Computed values

tetragonal Zr₃Ru₂Ag in P4/mmm by DFT-r2SCAN → ε′(633 nm) -0.93, ε_2 at 633 nm 21
tetragonal Ti₃Cu₂Ga in P4/mmm by DFT-r2SCAN → ε′(633 nm) 1.4, ε_2 at 633 nm 16
orthorhombic Mg₂Pt₄In₃ in Cmce by DFT-r2SCAN → ε′(633 nm) -8.9, ε_2 at 633 nm 14
Nb3Rh2Ir3 in Pmmm by DFT-r2SCAN → ε′(633 nm) 6.7, ε_2 at 633 nm 37
tetragonal Ta₂WFe in P4/mmm by DFT-r2SCAN → ε′(633 nm) 6.6, ε_2 at 633 nm 26
Ca2Ag5Zn2Al in P4/mbm by DFT-r2SCAN → ε′(633 nm) -18, ε_2 at 633 nm 8.2
tetragonal titanium diantimonide (TiSb₂) in I4/mcm by DFT-r2SCAN → ε′(633 nm) 13, ε_2 at 633 nm 34
hexagonal Sc₂Co₃Pd in P6₃/mmc by DFT-r2SCAN → ε′(633 nm) -3.6, ε_2 at 633 nm 26
Hf3VFe4 in P4/mmm by DFT-r2SCAN → ε′(633 nm) 3.5, ε_2 at 633 nm 21
LaAg2GaSn in P4/nmm by DFT-r2SCAN → ε′(633 nm) -1.6, ε_2 at 633 nm 16
tetragonal LaYRh₂B₂N₂ in P4mm by DFT-r2SCAN → ε′(633 nm) 9.1, ε_2 at 633 nm 12
trigonal Y₂AgAu₃ in P3̄m1 by DFT-r2SCAN → ε′(633 nm) -5.9, ε_2 at 633 nm 9.6
orthorhombic AgTe₂ in Pnnm by r2SCAN+rVV10 → ε′(633 nm) 5.1, ε_2 at 633 nm 8.9
rhombohedral Hf₂CAs in R3m by DFT-r2SCAN → ε′(633 nm) 11, ε_2 at 633 nm 11
tetragonal Y₂Rh₃CuGa₄ in P4̄m2 by DFT-r2SCAN → ε′(633 nm) -7.1, ε_2 at 633 nm 12
rhombohedral Y₈GeP₃Te₃ in R3̄m by r2SCAN+rVV10 → ε′(633 nm) 6.0, ε_2 at 633 nm 6.4
tetragonal Mg₃Ag₂Al in P4/mmm by DFT-r2SCAN → ε′(633 nm) -34, ε_2 at 633 nm 21
hexagonal ScPtZn₄ in P6/mmm by DFT-r2SCAN → ε′(633 nm) -8.6, ε_2 at 633 nm 17
rhombohedral Fe₆CoNi in R3̄m by DFT-r2SCAN → ε′(633 nm) -2.9, ε_2 at 633 nm 21
Cr3Si4 in I4/mmm by DFT-r2SCAN → ε′(633 nm) 11, ε_2 at 633 nm 15
cubic HfMn₄Ga in F4̄3m by DFT-r2SCAN → ε′(633 nm) -6.4, ε_2 at 633 nm 30
orthorhombic Mg₃In₁₁ in Immm by DFT-r2SCAN → ε′(633 nm) -36, ε_2 at 633 nm 22
tetragonal Sr₂Cu₃GaGe₄ in P4̄m2 by DFT-r2SCAN → ε′(633 nm) 3.9, ε_2 at 633 nm 12
hexagonal HfZr₃ in P6₃/mmc by DFT-r2SCAN → ε′(633 nm) -2.4, ε_2 at 633 nm 30